{"formula": "Ni2Si", "sg": "Fm-3m", "case": "(110) surface, 13.2 Å film", "xc": "DFT-PBE", "⟨d_NN⟩ [Å]": 2.281, "z_max − z_min of the slab's atomic positions [Å]": 11.37, "smallest interatomic separation [Å]": 2.254}
{"formula": "WSSe", "sg": "P-6m2", "case": "vanadium on the tungsten site (next to 6 Se), substituted fraction x = 1/12", "xc": "PBE+D3(BJ)", "substitution energy E_sub [eV]": -0.28}
{"formula": "TiMoN2(10-10) slab", "sg": "P-3m1", "case": "9.8 Å thick layer", "xc": "DFT-PBEsol", "⟨d_NN⟩ [Å]": 2.076, "z_max − z_min of the slab's atomic positions [Å]": 8.600, "smallest interatomic separation [Å]": 1.969}
{"formula": "C15 CaAl2", "case": "tin on the aluminum site, substituted fraction x = 1/16", "xc": "TPSS", "density of states N(E) averaged over approximately E_F ± 0.4 eV [states/eV per atom]": 0.485}
{"formula": "2H-tantalum disulphide", "sg": "P63/mmc", "xc": "DFT (r2SCAN)", "density of states N(E) averaged over approximately E_F ± 0.2 eV [states/eV per atom]": 0.720}
{"formula": "Ti3CN2(100) slab", "sg": "C2/m", "case": "9.0 Å thick layer", "xc": "PET-MAD-S 1.6 (machine-learned potential)", "surface energy σ [J m-2]": 3.63}
{"formula": "WAlN2", "sg": "P3m1", "xc": "SevenNet-0 (machine-learned potential)", "remark": "without LO-TO splitting", "ω_max(Γ) [cm⁻¹]": 731}
{"formula": "aluminium nitride (AlN)", "sg": "Fm-3m", "case": "(001) slab, 6.1 Å thick layer", "xc": "r²SCAN+rVV10", "electron affinity χ [eV]": 1.37, "experiment": "AlN (phase not stated): electron affinity = 1.9 eV (clean surface, approximate)"}
{"formula": "W3MoO12", "sg": "P4", "case": "nitrogen on the oxygen site (site 4 of 6), with 4.17% nitrogen", "xc": "DFT-PBEsol", "calculated ε(lowest unoccupied) − ε(highest occupied) [eV]": 0.000}
{"formula": "aluminium monoxycarbide (Al2CO)", "sg": "P-6m2", "xc": "DFT (LDA)", "atomic volume [Å³/atom]": 10.3}
{"formula": "TiMoN(100) slab", "sg": "I-4m2", "case": "6.4 Å thick layer", "xc": "DFT (r2SCAN)", "remark": "doubtful: it includes the strain energy of another functional's geometry", "surface energy σ [J m-2]": 2.00}
{"formula": "Pt2In3Al(010) slab", "sg": "Cmmm", "case": "12.5 Å thick layer", "xc": "DFT-PBEsol", "surface energy σ [J m-2]": 1.28}
{"formula": "Si3CGe2", "sg": "I-4m2", "case": "neutral C vacancy, 30-atom cell", "xc": "DFT-PBEsol", "mean outward relaxation of the nearest neighbours around the defect [Å]": -0.030, "displacement d_max of the most displaced host atom [Å]": 0.229}
{"formula": "HfSc5FeSb2", "sg": "Amm2", "xc": "DFT-PBE", "E_f [eV atom⁻¹]": -0.52}
{"formula": "anti-CdCl2-type dicesium oxide(11-20) slab", "sg": "R-3m", "case": "10.3 Å thick layer", "xc": "SCAN", "remark": "doubtful: it includes the strain energy of another functional's geometry", "surface energy σ [J m-2]": 0.25}
{"formula": "B1 lead monosulfide", "xc": "DFT-PBEsol", "E_f [eV atom⁻¹]": -0.56, "experiment": "formation enthalpy = -100.4 kJ/mol (298 K)"}
{"formula": "beta-TaNO(010) slab", "sg": "P21/c", "case": "5.1 Å thick layer", "xc": "r²SCAN+D3(BJ)-ATM", "surface energy σ [J m-2]": 3.53}
{"formula": "FeNi3B2", "sg": "Fmm2", "case": "(110) surface, 3.6 Å film", "xc": "DFT (LDA)", "remark": "not the ground state", "work function Φ [eV]": 4.75}
{"formula": "InGa5P5Sb", "sg": "P3m1", "case": "neutral phosphorus on the gallium site (site 4 of 5), relative to the pure elements, supercell of 36 atoms", "xc": "DFT (LDA)", "remark": "doubtful", "formation enthalpy [eV]": 2.39}
{"formula": "RbKAl2H8", "sg": "Cmmm", "xc": "DFT-PBEsol", "atomic volume [Å³/atom]": 11.8}
{"formula": "fluorite-type AuGa2(111) slab", "case": "14.1 Å thick layer", "xc": "DFT-PBEsol", "work function Φ [eV]": 4.35}
{"formula": "Sc2Nb2AuAg", "sg": "Cm", "case": "(010) surface, 7.6 Å film", "xc": "DFT-PBE", "⟨d_NN⟩ [Å]": 2.753, "z_max − z_min of the slab's atomic positions [Å]": 6.638, "smallest interatomic separation [Å]": 2.488}
{"formula": "ε-Cu3Sn(100) slab", "sg": "Pmmn", "case": "8.4 Å thick layer", "xc": "DFT (LDA)", "⟨d_NN⟩ [Å]": 2.561, "z_max − z_min of the slab's atomic positions [Å]": 6.708, "smallest interatomic separation [Å]": 2.511}
{"formula": "MoRu", "sg": "P-6m2", "case": "neutral Mo-on-Ru antisite, 36-atom cell, Mo-rich", "xc": "SevenNet-l3i5 (machine-learned potential)", "formation enthalpy [eV]": 0.62}